- Ti₅NbMn₆ (#71): DFT-r2SCAN site moments (Nb) -0.62 μB
- NaTl₂TiI₆ (#1): r2SCAN+U+rVV10 site moments (Ti) 0.96 μB
- U₂Ru₂Sn (#127): DFT-r2SCAN site moments (U) 1.64 μB, site moments (Ru) -0.39 μB
- Ba2LuRhO6 (Fm-3m): DFT-r2SCAN site moments (Rh) 0.91 μB, site moments (O) 0.13 μB
- VRuRh₆ (#123): DFT-r2SCAN site moments (V) 0.86 μB, site moments (Ru) 1.17 μB
- Li₂SrUCl₈ (#65): r2SCAN+U site moments (U) 1.87 μB
- Ba4GaNb3O12 (Im-3m): DFT-r2SCAN site moments (Nb) 0.32 μB
- ScNi12Sn3 (P4/mmm): DFT-r2SCAN site moments (Sc) -0.06 μB
- Sr2EuReO6 (P21/c): DFT-r2SCAN site moments (Eu) 6.30 μB, site moments (Re) 0.71 μB
- Fe₁₄CoRu (#65): DFT-r2SCAN site moments (Co) 1.94 μB, site moments (Ru) 0.81 μB
- RbCa₂PuCl₈ (#10): r2SCAN+rVV10 site moments (Pu) 4.70 μB
- Fr2CuCr4O14·2H2O (P-1): r2SCAN+U site moments (Cu) 0.70 μB